reactant complex of the gas-phase abstraction Ni(dmap)2 + OH → Ni(CH3N(CH3)CH2CH(CH2)O)(dmap) + H2O, doublet; dmap: 1-dimethylamino-2-propoxide; ωB97M-V//ωB97X-D3(BJ) (remark: not checked against measurements); enthalpy relative to the separated reactants at 298 K: -136.8 kJ/mol
bond scission of adsorbed CCHNHC that gives CCHNC* and H* on nickel (111); harmonic transition-state theory on rev-vdW-DF2 (remark: this method missed its lab check on barriers); log10(k_f/s⁻¹) at 200 °C: -0.5; log10(k_f/s⁻¹) at 300 °C: 1.9; log10(k_f/s⁻¹) at 400 °C: 3.6; log₁₀(k_−1/s⁻¹), reverse step, per site with θ = 1 for each reacting adsorbate, T = 300 °C: 1.1
the aqueous oxidation of the Ge-H bond of Ge(SiH3)(OH)2-H (a cluster model of SiGe) by H2O2, 3 further explicit waters, etchant at 1 mol/L, one-step oxidation; ωB97M-V/SMD//B3LYP-D4 (remark: this method missed its lab check; B3LYP-D4 and ωB97M-V disagree, so the saddle may be misplaced; probably too high, as this functional overestimates saddles with a long O-O bond; ωB97M-V's barriers for Ge and SiGe are far above those from measured etch rates); gas-phase electronic term ΔE‡_gas of the Gibbs energy of activation at 25 °C: 50.0 kJ/mol; contribution of implicit solvation to the free energy of activation at 25 °C: 62.6 kJ/mol; contribution of the zero-point energy change to the free energy of activation at 25 °C: -3.1 kJ/mol; thermal enthalpy part of the Gibbs energy barrier at 25 °C: -1.0 kJ/mol; entropy term (-TΔS) of the free energy barrier at 25 °C: 53.7 kJ/mol
P21/c monoclinic phase of Hf0.5Zr0.5O2 with Ce dopants occupying 12.5% of cation sites, stress-free, one quasi-random Hf14Zr14Ce4O64 cell; r²SCAN+rVV10; angle between the a and c axes of the monoclinic cell (β): 99.0 °; cell volume divided by the number of cation sites: 35.71 Å³
O_i in the interfacial region of SiO2 on Si(110), 0.3 Å into the Si from interface 1, bonded to 3 Si at charge +2, bonded to 2 Si at charge 0, Fermi level at the VBM of Si, against O2 molecules; r2SCAN (remark: one site in one model; not checked against measurements); formation energy of the 0 charge state: -4.12 eV
methylated amorphous SiO2 (a model of SiOCH), with 2.8 Si-CH3 and 1.4 OH per nm², tricarbonyl(1,3-cyclohexadiene)ruthenium adsorbed on a full inhibitor layer of acetic acid (bound by AcOH + OH* → C2H3O2* + H2O; 0.7 per nm²), 1.45 nm² cell; r²SCAN+rVV10 (remark: not checked against measurements; one patch of a glass that a learned potential made; the slab may have a lower form); E_ads of the molecule (negative = bound): -0.59 eV
InGaZnO4 in a low-density amorphous state at 5.24 g/cm³, O atom (of a hydroxyl; neighbours Zn at 1.97 Å (which has 4 O), In at 2.16 Å (3 O), In at 2.55 Å (6 O); H at 0.968 Å; 0.97 Å from the defect) at interstitial H (charge -1; as a hydroxyl; nearest metals Zn at 2.4 Å, In at 2.6 Å, In at 3.0 Å, Ga at 3.2 Å and Ga at 3.2 Å); LAK ΔSCF on r²SCAN geometries (remark: a learned potential made the glass; metals trap two of the electrons, and in HSE06 such forms are almost never as stable as charge +1; includes a lasting rearrangement of the glass; without the cell's charged background, about 0.2 eV higher per unit of positive charge); O 1s BE shift vs. mean O BE of the defect-free film: 1.62 eV
CaNiN (P42/mmc); RPBE + Boltzmann transport (remark: the same calculation in r2SCAN missed its lab check); electron-phonon resistivity at 295 K along [100]: 2.96 μΩ-cm; phonon-limited electrical resistivity along c at 295 K: 132 μΩ-cm; ρ_ph,avg at 295 K (average over directions): 4.40 μΩ-cm
BN (F-43m), La on B's site; r2SCAN; Bader charge of the La atom in charge state +2: 1.90 e; Bader charge of the La atom in charge state +1: 1.82 e; Bader charge of the La atom in charge state 0: 1.76 e
CuAl2 (I4/mcm), O-O pair (interstitial O), θ phase structure, 96-site supercell; r2SCAN (remark: not checked against measurements); binding energy of the lowest-energy configuration found (positive = attractive): 0.378 eV
heavily doped InP (F-43m) with 3.7% substitution of P by O ([O] = 7.3×10²⁰ cm⁻³), periodic array of neutral dopants, at the undoped r2SCAN+rVV10 lattice, no spin-orbit coupling; r2SCAN (remark: not checked against measurements; its carriers are neither clearly free nor bound; the conduction band edge is ill-defined); ΔE of the lowest split CBM level (doped minus undoped): -1.051 eV; unfolding weight of the lowest-energy CBM sublevel: 36 %; doping-induced shift of the second-lowest level of the split conduction band edge: 0.326 eV; CB-edge spectral weight in the 2nd-lowest split level: 59 %
adsorbed SiClI on Si-terminated NbSi2(10-12); rev-vdW-DF2 (remark: some starts fell apart, so it may be short-lived); shortest bond from adsorbate Si to surface Si: 2.41 Å; closest Si(ads)–Nb(surf) contact: 2.51 Å; closest I(ads)–Nb(surf) contact: 3.02 Å; d(Cl–Si) in the adsorbate: 2.08 Å; d(Si–I) in the adsorbate: 2.65 Å
SiC (carborundum) (P6_3mc), 4H polytype, in compression along [2-1-10], other stresses relaxed; RPBE; σ_true (compression positive) at compressive strain ε = 12%: 74.4 GPa; σ_true (compression positive) at compressive strain ε = 14%: 91.7 GPa; σ_true (compression positive) at compressive strain ε = 16%: 109.4 GPa
monoclinic (P21/c) HfO2 with Sr on 3.12% of the cation sites and compensating vacancies on 1.56% of the O sites, clamped to the polar phase's (001) plane at 0% biaxial strain, in its own lowest orientation, one quasi-random Hf31SrO63 cell; LDA (remark: not checked against measurements); minimum pseudocubic lattice parameter: 4.982 Å; intermediate pseudocubic lattice parameter: 5.193 Å; largest pseudocubic lattice parameter: 5.220 Å
Sn_4 cluster adsorbed on Ta(110), unreacted with the surface; PBEsol (remark: the same calculation in r2SCAN+rVV10 missed its lab check); energy of the heaped or upright form less the flat-lying form: 1.27 eV
hydrolytic cleavage of the Si-Si bond of Si(SiH3)2(OH)-SiH3 in liquid water (cluster model for Si), 4 further explicit waters, in pure water, associative path; r²SCAN-D4/SMD//B3LYP-D4 (remark: this method missed its lab check; in ωB97M-V/SMD it lies below a neighboring minimum, so is no barrier from that side); free energy of the hydrogen-transfer transition state TS2 with respect to the isolated reactants at 25 °C: 86.2 kJ/mol; G(TS4) − G(separated reactants) at 25 °C (TS4 involving 2 H transfers): 75.1 kJ/mol
the gas-phase dissociative electron attachment e⁻ + InMe2(nBu) → InMe2 + nBu⁻; ωB97M-V//ωB97X-D3(BJ) (remark: not checked against measurements); thermochemical reaction threshold ΔE(0 K): 2.61 eV
amorphous Si3N4 with 4.3 NH2 and 4.3 NH per nm², reaction [C5H7O2]* + Hf(MeCp)2Me(OMe) → Me* + [C5H7O2]Hf(MeCp)2(OMe) (Hf(MeCp)2Me(OMe) = methoxo(methyl)bis(methylcyclopentadienyl)hafnium) at a full inhibitor layer of acetylacetone (enol) (bound by Hacac + NH2* → C5H7O2* + NH3; 3.4 per nm²), 1.16 nm² cell; ωB97M-V//r²SCAN+rVV10 (remark: not checked against measurements; from a constrained structure, not a true saddle; its edge-sharing tetrahedra may be unusually reactive; one patch of a glass that a learned potential made; the slab has a lower form); ΔE‡ relative to the separated reactants: 5.05 eV; energy barrier with respect to the adsorbed state: 5.97 eV
bare, unpassivated NiSi(010) (space group No. 62, Pnma setting, b shortest), surface Si atom (bonded to 4 Ni and Si, and to Si of the adsorbate; 0.1 Å above the adsorbate-free surface's top heavy atom) beside intact adsorbed SiH3Cl, coverage 0.89 per nm²; r²SCAN on r²SCAN+rVV10 geometries (remark: the thin slab distorts; the surface is metastable, as it has a lower form; partly dissociated, with a bond stretched by over 18%; at best metastable, as a reacted form is lower); Si Bader charge (ground state): 0.35 e; final-state partial charge on Si from Bader analysis, including the charge of the core hole: -0.74 e
gaseous Zr(SH)4, name: tetrakis(sulfanyl)zirconium; ωB97M-V//ωB97X-D3(BJ) (remark: not checked against measurements); IP_vert: 9.92 eV; IE_ad: 9.12 eV; EA_vert: 1.13 eV; AEA: 1.71 eV; E(neutral) − E(anion) at the anion's equilibrium geometry: 2.01 eV
gas-phase reaction MgCp(OtBu) → MgCp + OtBu; a collision-limit estimate on ωB97M-V//PBE0-D3(BJ) (remark: not checked against measurements); common logarithm of an upper bound on the high-pressure-limit rate constant in s⁻¹ at 200 °C: -25.9; common logarithm of an upper bound on the high-pressure-limit rate constant in s⁻¹ at 300 °C: -18.0; common logarithm of an upper bound on the high-pressure-limit rate constant in s⁻¹ at 400 °C: -12.4
gas-phase dissociation Si(NEt2)(OMe)2⁻ → Si(OMe)2 + NEt2⁻; ωB97M-V//ωB97X-D3(BJ) (remark: not checked against measurements); dissociation energy at 0 K: 2.50 eV
an isolated pair of neutral Au and Bi atoms, lowest electronic state found, head-on collision, by centre-of-mass energy; scalar-relativistic LDA (remark: not checked against measurements); r_min at 300 eV: 1.067 Å; r_min at 1000 eV: 0.811 Å; r_min at 3000 eV: 0.607 Å
B3 (zinc blende) GaN containing 6.25 at.% substitutional Be (cation-site basis) and 2.08% compensating V_N (N-site basis), stress-free, one quasi-random Ga45Be3N47 cell; HSE06 on r²SCAN+rVV10 geometries (remark: this method missed its lab check); theoretical VBM–CBM gap (counting any defect levels): 2.29 eV
the reactant complex of the gas-phase oxidative addition Rh(acac)(CO) + SiH2Cl2 → Rh(SiH2Cl)(acac)Cl(CO), singlet; acac: acetylacetonate; ωB97M-V//ωB97X-D3(BJ) (remark: not checked against measurements); enthalpy relative to the separated reactants at 298 K: -85.1 kJ/mol
gas-phase insertion Pt(CH3)2(cod) + SiF2 → Pt(SiF2CH3)(CH3)(cod), cod: 1,5-cyclooctadiene; PBE0-D3(BJ)//ωB97X-D3(BJ) (remark: the same calculation in ωB97M-V missed its lab check on activation energies); enthalpy of activation at 298 K (singlet pathway, from separated reactants): -49.8 kJ/mol
gaseous IrCl2(OH), name: dichloro(hydroxo)iridium; ωB97M-V//ωB97X-D3(BJ) (remark: a ground state's spin is unsure); singlet–triplet electronic energy gap (E_T − E_S): 0.14 eV
lanthanum- and scandium-doped Pca2_1 Hf0.5Zr0.5O2 with the two dopants on 3.12% and 3.12% of the cation sites respectively and 1.56% of the O sites vacant for charge compensation, stress-free, one quasi-random Hf15Zr15LaScO63 cell, uniform polarization reversal with the polar and spacer layers swapping roles; PBEsol (remark: not checked against measurements; another path to the same state is lower); ΔE_sw (switching barrier): 93.3 meV per formula unit
Hf0.5Zr0.5O2:Ti (Pca2₁, Ti on 9.38% of cation sites), stress-free, one quasi-random Zr15Hf14Ti3O64 cell, single domain, axis 1 the long one and 3 along the polarization as counted from fluorite; PBEsol (remark: not checked against measurements); stiffness tensor element c44: 79 GPa; stiffness tensor element c55: 73 GPa; stiffness tensor element c66: 116 GPa
Cl/Si(001)-(2×1), Cl-covered everywhere but the reaction site, reaction Si2H6(g) → SiH3* + SiH3* (dissociative adsorption) at the two atoms of one dimer (bare Si and bare Si), 2.36 nm² cell; r²SCAN+rVV10 (remark: this method missed its lab check on barriers); activation energy with respect to the adsorbed reactant: 0.47 eV; ΔE_TS with reactants at infinite separation as reference: -0.19 eV; reverse barrier: 2.49 eV; overall reaction barrier, maximum energy rise from any state to a subsequent state: 0.47 eV
HfO2 (polar orthorhombic Pca2₁) doped with Ba on 3.12% of the cation sublattice and charge-balanced by vacancies on 1.56% of O sites, clamped to the polar phase's (111) plane at -1% biaxial strain, in its own lowest orientation, one quasi-random Hf31BaO63 cell; PBEsol (remark: not checked against measurements); minimum pseudocubic lattice parameter: 5.002 Å; intermediate pseudocubic lattice parameter: 5.048 Å; largest pseudocubic lattice parameter: 5.226 Å
cubic boron monoarsenide (F-43m), Ru incorporated on the B sublattice (Ru_B); DD-RSH-CAM; zero-phonon line for hole capture in charge state 0: 0.94 eV